Computed values

| Compound | Symmetry | System | Method | Remark | Result |
|---|---|---|---|---|---|
| Hf2Ti2CN | Cmmm | (010) surface, 15.3 Å film | PBE | - | mean nearest-neighbor separation 2.155 Å; separation of the film's two opposite outermost atomic planes 14.40 Å; shortest interatomic distance 2.109 Å |
| TaNbC2 | P-6m2 | (11-20) surface, 5.5 Å film | PBEsol | - | mean nearest-neighbor separation 2.072 Å; separation of the film's two opposite outermost atomic planes 4.109 Å; shortest interatomic distance 2.028 Å |
| Re2WMoO12 | P4mm | - | PBEsol | doubtful | mean nearest-neighbor separation 1.833 Å |
| rhombohedral RbCs$_{3}$Br$_{2}$I$_{2}$ | R$\bar{3}$m, #166 | (10$\bar{1}$0)-oriented surface, 4.5 Å thick film | PBEsol | - | mean nearest-neighbor separation 3.383 Å; separation of the film's two opposite outermost atomic planes 5.262 Å; shortest interatomic distance 3.200 Å |
| rhombohedral copper chromium disulfide | R3m, #160 | (11$\bar{2}$0)-oriented surface, 6.9 Å thick film | PBEsol | - | mean nearest-neighbor separation 2.227 Å; separation of the film's two opposite outermost atomic planes 5.472 Å; shortest interatomic distance 2.172 Å |
| orthorhombic ruthenium tungsten oxide (RuWO$_{5}$) | Amm2, #38 | (010)-oriented surface, 9.8 Å thick film | PBEsol | - | mean nearest-neighbor separation 1.866 Å; separation of the film's two opposite outermost atomic planes 8.745 Å; shortest interatomic distance 1.791 Å |
| zinc blende boron monoarsenide | - | (110)-oriented surface, 10.1 Å thick film | PBEsol | - | mean nearest-neighbor separation 2.037 Å; separation of the film's two opposite outermost atomic planes 8.789 Å; shortest interatomic distance 1.999 Å |
| γ-indium(II) selenide | - | two-dimensional crystal, 1-layer | PBE+D3(BJ) | - | mean nearest-neighbor separation 2.662 Å; z$_{max}$ − z$_{min}$ of the atomic positions 5.391 Å; cell parameter a 4.027 Å |
| B19 PtTi | - | (100)-oriented surface, 9.3 Å thick film | PBE | - | mean nearest-neighbor separation 2.683 Å; separation of the film's two opposite outermost atomic planes 6.998 Å; shortest interatomic distance 2.649 Å |
| Li3Ga2 | R-3m | (0001) surface, 9.2 Å film | PBEsol | - | mean nearest-neighbor separation 2.585 Å; separation of the film's two opposite outermost atomic planes 7.807 Å; shortest interatomic distance 2.480 Å |
| hexagonal Ta$_{2}$AsP | P$\bar{6}$m2, #187 | (11$\bar{2}$0)-oriented surface, 8.3 Å thick film | PBEsol | - | mean nearest-neighbor separation 2.499 Å; separation of the film's two opposite outermost atomic planes 7.269 Å; shortest interatomic distance 2.445 Å |
| niningerite (magnesium monosulfide) | - | (001)-oriented surface, 7.8 Å thick film | PBEsol | - | mean nearest-neighbor separation 2.542 Å; separation of the film's two opposite outermost atomic planes 5.308 Å; shortest interatomic distance 2.491 Å |
| MnP-type PtGe | Pnma | (100) surface, 5.7 Å film | PBEsol | - | mean nearest-neighbor separation 2.479 Å; separation of the film's two opposite outermost atomic planes 4.821 Å; shortest interatomic distance 2.476 Å |
| trigonal intermetallic CaMg$_{2}$Bi$_{2}$ | P$\bar{3}$m1, #164 | (0001)-oriented surface, 15.2 Å thick film | PBEsol | - | mean nearest-neighbor separation 2.944 Å; separation of the film's two opposite outermost atomic planes 12.74 Å; shortest interatomic distance 2.810 Å |
| columbium | - | (110)-oriented surface, 4.6 Å thick film | PBEsol | - | mean nearest-neighbor separation 2.681 Å; separation of the film's two opposite outermost atomic planes 2.127 Å; shortest interatomic distance 2.681 Å |
| PbHfS3 | Pnma | (010) surface, 7.6 Å film | PBE | - | mean nearest-neighbor separation 2.452 Å; separation of the film's two opposite outermost atomic planes 7.460 Å; shortest interatomic distance 2.363 Å |
| monoclinic intermetallic CoAl$_{5}$ | P2/m, #10 | (001)-oriented surface, 19.4 Å thick film | PBEsol | - | mean nearest-neighbor separation 2.580 Å; separation of the film's two opposite outermost atomic planes 17.78 Å; shortest interatomic distance 2.511 Å |
| tetragonal tungsten ruthenium oxide (WRuO$_{4}$) | P$\bar{4}$2$_{1}$m, #113 | (001)-oriented surface, 11.3 Å thick film | PBEsol | - | mean nearest-neighbor separation 1.881 Å; separation of the film's two opposite outermost atomic planes 10.44 Å; shortest interatomic distance 1.819 Å |
| hexagonal barium aluminum silicide (BaAlSi) | P$\bar{6}$m2, #187 | (11$\bar{2}$0)-oriented surface, 8.6 Å thick film | r²SCAN | - | mean nearest-neighbor separation 2.798 Å; separation of the film's two opposite outermost atomic planes 7.178 Å; shortest interatomic distance 2.422 Å |
| alpha-Zr | P63/mmc | (11-20) surface, 4.8 Å film | PBE | - | mean nearest-neighbor separation 3.023 Å; separation of the film's two opposite outermost atomic planes 3.011 Å; shortest interatomic distance 3.012 Å |
| tetragonal strontium calcium titanium oxide (SrCaTi$_{2}$O$_{6}$) | I$\bar{4}$2m, #121 | (100)-oriented surface, 5.4 Å thick film | PBEsol | - | mean nearest-neighbor separation 1.944 Å; separation of the film's two opposite outermost atomic planes 4.530 Å; shortest interatomic distance 1.766 Å |
| orthorhombic titanium vanadium oxide (TiVO$_{4}$) | Cmmm, #65 | (010)-oriented surface, 13.1 Å thick film | PBE | - | mean nearest-neighbor separation 1.872 Å; separation of the film's two opposite outermost atomic planes 12.47 Å; shortest interatomic distance 1.783 Å |
| cubic cesium rubidium platinum chloride (CsRbPtCl$_{6}$) | F$\bar{4}$3m, #216 | (110)-oriented surface, 14.7 Å thick film | PBE | - | mean nearest-neighbor separation 2.615 Å; separation of the film's two opposite outermost atomic planes 14.16 Å; shortest interatomic distance 2.338 Å |
| CsCl-type SiRu | Pm-3m | (110) surface, 8.2 Å film | PBEsol | - | mean nearest-neighbor separation 2.469 Å; separation of the film's two opposite outermost atomic planes 6.226 Å; shortest interatomic distance 2.421 Å |
| C54-titanium disilicide | - | (010)-oriented surface, 10.3 Å thick film | PBE | - | mean nearest-neighbor separation 2.523 Å; separation of the film's two opposite outermost atomic planes 9.352 Å; shortest interatomic distance 2.497 Å |
| monoclinic intermetallic Ti$_{2}$Mo$_{3}$ | C2/m, #12 | (100)-oriented surface, 12.7 Å thick film | PBEsol | - | mean nearest-neighbor separation 2.576 Å; separation of the film's two opposite outermost atomic planes 11.05 Å; shortest interatomic distance 2.479 Å |
| Na2CdSnS4 | I-42m | (001) surface, 16.4 Å film | PBEsol | - | mean nearest-neighbor separation 2.567 Å; separation of the film's two opposite outermost atomic planes 15.98 Å; shortest interatomic distance 2.395 Å |
| rhombohedral intermetallic TaRu | R$\bar{3}$m, #166 | (11$\bar{2}$0)-oriented surface, 5.8 Å thick film | PBEsol | - | mean nearest-neighbor separation 2.601 Å; separation of the film's two opposite outermost atomic planes 4.225 Å; shortest interatomic distance 2.550 Å |
| α-elemental bismuth | - | (11$\bar{2}$0)-oriented surface, 6.9 Å thick film | PBE | - | mean nearest-neighbor separation 2.953 Å; separation of the film's two opposite outermost atomic planes 4.295 Å; shortest interatomic distance 2.856 Å |
| rock salt aluminium arsenide | Fm$\bar{3}$m, #225 | (001)-oriented surface, 13.1 Å thick film | r²SCAN | - | mean nearest-neighbor separation 2.579 Å; separation of the film's two opposite outermost atomic planes 10.71 Å; shortest interatomic distance 2.541 Å |
| beta-SbO2 | C2/c | (001) surface, 9.1 Å film | PBEsol | doubtful: the cells may differ in a second way, such as a distortion that only some of them made, so their differences needn't come from the stated change | mean nearest-neighbor separation 2.016 Å; shortest interatomic distance 1.971 Å |
| orthorhombic intermetallic Sc$_{2}$Pt | Pnma, #62 | (001)-oriented surface, 12.4 Å thick film | PBE | - | mean nearest-neighbor separation 2.658 Å; separation of the film's two opposite outermost atomic planes 10.98 Å; shortest interatomic distance 2.585 Å |